Crystal & System & Functional & Remark & Gain of s electrons in the atom's sphere (relative to the same atom without the defect) \\
\hline
a-InGaZnO4 (low density, 5.53 g/cc) & In atom (with a share of the trapped electrons; neighbours O at 2.13, 2.18, 2.24 and 2.26 Å; nearest metal In at 2.81 Å; 3.74 Å from the defect) at interstitial H (charge -1; as a hydroxyl; nearest metals Zn at 2.3 Å, In at 2.5 Å, In at 2.6 Å, In at 3.0 Å and Ga at 3.5 Å) & r2SCAN & a learned potential made the glass; metals trap two of the electrons, and in HSE06 such forms are almost never as stable as charge +1; includes a lasting rearrangement of the glass & 0.11 \\